Calculated properties

Pt2Ni3Co5 in Amm2, No. 38 was studied in HSE06, where its DOS within ~0.2 eV of E_F equals 0.303 states/eV per atom, its spin polarization P close to the Fermi level equals -31.60 % and its highest spin moment of any atom equals 2.223 Bohr magnetons.
Within PBEsol, TaTi4Si5 in P4/mmm, No. 123 (on the lattice of Ti4TaAl5) is found to have a DOS within ~0.2 eV of E_F of 0.622 states/eV per atom.